Simulation summary

Compound & Symmetry & System & Method & Result \\
\hline
MgSn2ZnO4 & P4/nmm & at 3 GPa & MACE-MPA-0+D3(BJ) (machine-learned potential) & V/N 14 A^3/atom \\
Ga3PAs2 & Cc & - & PBE0@PBE & calculated lowest direct band-gap energy E_dir 2.374 eV \\